r2SCAN on r2SCAN+rVV10 geometries predicts that a surface Hf atom (bonded to H and 6 O; 0.8 Å below the adsorbate-free surface's top heavy atom) beside reacted SiH4 (split into SiH3 (on O) and H (on Hf)) on bare m-HfO₂(-111) surface (areal coverage of 0.76 per square nanometer) (remark: other products may be lower) has a ground-state partial charge on Hf from Bader analysis of 2.56 e and a Bader charge on Hf in the core-hole state, including the charge of the hole of 2.64 e.
r2SCAN on r2SCAN+rVV10 geometries gives a Hf atom (in C6H17HfN2O2; bonded to 2 N and 2 O, and to 2 O of the surface) of the adsorbed product of the step O-Hf(NEtMe)3* + H2O2 → O-Hf(NEtMe)2(OOH)* + HNEtMe (earlier: Hf(NEtMe)4 binds at O-H and loses NEtMe as HNEtMe) on α-cristobalite SiO₂(101) with 4.9 Q³ silanols/nm² (areal coverage of 0.61 per square nanometer) (remark: the product may have lower forms) a ground-state partial charge on Hf from Bader analysis of 2.49 e, a Bader charge on Hf in the core-hole state, including the charge of the hole of 2.55 e and an adsorbate Bader electron gain in the core-hole state (overstates charge transfer) of 0.23.
r2SCAN+rVV10 predicts that individual Hf atom on a free-standing 1H-MoS₂ monolayer in which O occupies one S site of the upper S plane (as-landed position, atom supplied from below) has a Bader charge on the Hf atom of 1.23 e, a μ_Hf (Hirshfeld) of 1.79 μB, a net spin moment of 4 μB, a nearest-neighbor Hf–S distance of 2.39 Å and a nearest-neighbor Hf–Mo distance of 3.18 Å.
r2SCAN on r2SCAN+rVV10 geometries gives a Hf atom (in C9H24HfN3; bonded to 3 N, and to 2 O of the surface) of the adsorbed product of the step O-H* + Hf(NEtMe)4 → O-Hf(NEtMe)3* + HNEtMe on hydroxylated (-111) surface of monoclinic ZrO₂ with 4.5 bridging OH groups per nm² (areal coverage of 0.75 per square nanometer) (remark: the product may have lower forms) a ground-state partial charge on Hf from Bader analysis of 2.42 e, a Bader charge on Hf in the core-hole state, including the charge of the hole of 2.46 e and an adsorbate Bader electron gain in the core-hole state (overstates charge transfer) of 0.37.
r²SCAN gives a nitrogen substitutional on oxygen in ordered Hf₀.₅Zr₀.₅O₂ [Pc] (-1 charge state, polar o-phase, Hf and Zr ordered on alternate (001) planes, O site with O–Hf = 2.12–2.24 Å (×2) and O–Zr = 2.15–2.26 Å (×2)) an atoms-in-molecules (AIM) charge of one hafnium atom 2.1 Å from the defect's center of 2.61 e, an atoms-in-molecules (AIM) charge of one zirconium atom 2.1 Å from the defect's center of 2.60 e, an atoms-in-molecules (AIM) charge of one zirconium atom 2.2 Å from the defect's center of 2.62 e, an atoms-in-molecules (AIM) charge of one hafnium atom 2.2 Å from the defect's center of 2.62 e, an average Bader charge of 3 O atoms 2.6 Å from the defect center of -1.33 e and an average Bader charge of 2 O atoms 2.7 Å from the defect center of -1.33 e.
r2SCAN on r2SCAN+rVV10 geometries gives a Hf atom (in C9H24HfN3; bonded to 3 N, and to 2 Ge of the surface) of the adsorbed product of the step Hf(NEtMe)4 → Hf(NEtMe)3* + NEtMe* on clean (100) surface of germanium with p(2×2) ordering of buckled dimers (areal coverage of 0.78 per square nanometer) (remark: the product may have lower forms; less sure, as electrons probably drifted into a level that the hole pulls down) a Bader charge on Hf in the core-hole state, including the charge of the hole of 1.77 e and an adsorbate Bader electron gain in the core-hole state (overstates charge transfer) of 0.84.
r2SCAN on r2SCAN+rVV10 geometries gives a Hf atom (in Cl2Hf; bonded to 2 Cl, and to 2 O of the surface) of the adsorbed product of the step O-H* + O-HfCl3* → (O)2HfCl2* + HCl (earlier: HfCl4 binds at O-H and loses Cl as HCl) on a-InGaZnO₄ (6.9 OH/nm²) (areal coverage of 0.86 per square nanometer) (remark: one small patch, and a learned potential made the glass; the surface is metastable, as it has a lower form; the product may have lower forms) a ground-state partial charge on Hf from Bader analysis of 2.40 e, a Bader charge on Hf in the core-hole state, including the charge of the hole of 2.48 e and an adsorbate Bader electron gain in the core-hole state (overstates charge transfer) of 0.51.
r2SCAN on r2SCAN+rVV10 geometries predicts that a Hf atom (in C9H24HfN3; bonded to 3 N, and to 2 O of the surface) of the adsorbed product of the step Hf(NEtMe)4 → Hf(NEtMe)3* + NEtMe* on bare wurtzite ZnO(10-10) (coverage 0.75 per nm²) (remark: the product may have lower forms) has a ground-state partial charge on Hf from Bader analysis of 2.44 e, a Bader charge on Hf in the core-hole state, including the charge of the hole of 2.46 e and an adsorbate Bader electron gain in the core-hole state (overstates charge transfer) of 0.42.